DFT results

Within rev-vdW-DF2, atomic Rh adsorbed on Al/Rh-terminated RhAl(110) precovered with 11.9 Al per nm² (supercell area of 1.01 nm²) is found to have a shortest bond from adsorbate Rh to surface Al of 2.55 Å and a shortest bond from adsorbate Rh to surface Rh of 3.00 Å.